Calculated properties

| crystal | system | functional | remark | [E(P↑) − E(P↓)]/A [J m-2] |
|---|---|---|---|---|
| slab of Pca2_1 Hf0.5Zr0.5O2(001) in contact on both sides with the Si face of short-circuited CoSi2(001) electrodes | 8 cation planes thick, ordered alloy, fluorite-type CoSi2 strained to fit the film, abrupt single-domain model, polarization counted from cubic fluorite, with 1/2 O added and 1/2 H added for each outermost cation at its top interface | LDA on r²SCAN+rVV10 geometries | not checked against measurements; the electrode is strained by up to 5.1%; an electrode reconstructed | 0.32 |
| MFM capacitor at V = 0 (film: Pca21 ZrO2 (001), both electrodes: TiN (111) with Ti termination) | 8 cation planes thick, rock-salt TiN strained to fit the film, abrupt single-domain model, polarization counted from cubic fluorite, with 1/2 O removed and 1/2 F added for each outermost cation at its top interface | RPBE on r²SCAN+rVV10 geometries | not checked against measurements | -0.32 |